Simulation summary

Q: What does DFT-HSE06 give for the point defect Be_Ge (site 2 of 2) in 4H-Ge (on 1 of 32 sublattice sites)?
A: The computed largest spacing between adjacent energy levels near the Fermi level is 0.395 eV and the computed energy gap between occupied and unoccupied states is 0.000 eV.

Q: What does DFT-r2SCAN give for monoclinic Ba2HfSe4 [P21/m]?
A: The a is 7.460 Å, the b is 7.299 Å, the length of lattice vector c is 9.194 Å and the interaxial angle β in the conventional cell is 108.6 deg.

Q: What does vdW-DF3-opt2 give for the (100) face of orthorhombic NbVC [Pnma] (15.7-Å-thick slab)?
A: The computed VBM–CBM gap is 0.0 eV.

Task: estimate the DFT-r2SCAN result for B-site Cu in zinc-blende boron monophosphide (1 in 27).
Answer: a 4.556 Å, average of the 4 shortest interatomic distances from the doping site 2.134 Å and lattice volume change on a per-atom basis 1.599 %

Q: What does DFT-r2SCAN give for the (10-10) face of rhombohedral Sc4RhInGa2 [R-3m] (5.5-Å-thick slab)?
A: The surface energy is 1.3 J/m2.

Q: What does r²SCAN+D3(BJ) give for a two-dimensional (2D) nanosheet of monoclinic TiSn3S8 [P2/m] (layer count 1)?
A: The ΔHf is -0.7 eV/atom.

Q: What does r²SCAN+rVV10 give for the neutral point defect V_Ge in monoclinic LaNi2GeN [C2/c] (30 atoms/cell)?
A: The DOS within ~0.4 eV of EF is 0.669 states/eV per atom.

Q: What does DFT-PBEsol give for the neutral point defect O_i in hexagonal MgFe6P4 [P-6m2] (33 atoms/cell) (remark: doubtful: the average over energy may be far from the value at the Fermi level itself, and can even change the other way)?
A: The DOS within ~0.4 eV of EF is 0.994 states/eV per atom.